ωB97X-D3(BJ) run on transition state of the gas-phase protolysis Sc(acac)3 + HI → Sc(acac)2I + Hacac, singlet path, step 1 of 2; Hacac: acetylacetone (enol), acac: acetylacetonate finished: length of the Sc–O bond that is cleaved in the reaction = 2.09 Å, Sc-O Mayer bond order (bond broken by the reaction) = 0.71, length of the H–I bond that is cleaved in the reaction = 1.81 Å, H-I Mayer bond order (bond broken by the reaction) = 0.72, scandium–iodine distance for the bond that the reaction forms = 4.47 Å, Mayer bond order of the new Sc–I bond made by the reaction = 0.00